copper aluminum disulfide (CuAlS<sub>2</sub>) in Pmn2<sub>1</sub>, no. 31 was studied in CHGNet 0.3.0+D3(BJ) (machine-learned potential), where its energy relative to the I-42d order equals 56.09 meV/atom. Within SevenNet-0 (machine-learned potential), Zr2Rh in I4/mmm is found to have a formation energy of -0.53 eV/atom. KNaNb2O6 in Pmm2 was studied in SCAN, where its formation energy equals -2.69 eV/atom. CaSrO<sub>4</sub> in C2/m, no. 12 (at 12 GPa) was studied in TASK (remark: doubtful), where its mean electron effective mass equals 1.03 m_e. KAlSe<sub>2</sub> in I-42d, no. 122 (at 4 GPa) was studied in HSE06, where its change in volume equals -12.41 %. Au2SO3 in P21/c was studied in PBEsol, where its volume equals 16.5 Å³/atom. Within revTPSS, Cs<sub>3</sub>Rb<sub>2</sub>CuSbAs in R3m, no. 160 is found to have a mean electron effective mass of 0.21 m_e. Within r2SCAN, CdGaPTe in R3m, no. 160 is found to have a formation energy of -0.33 eV/atom.